DFT results

Task: estimate the RPBE result for PH3 adsorbed on bare RuO2(110) (coverage 0.85 per nm², intact) (remark: the slab's magnetism is unchecked; at best metastable, as a reacted form is lower in r2SCAN+rVV10).
Answer: shortest bond from adsorbate P to surface Ru 2.38 Å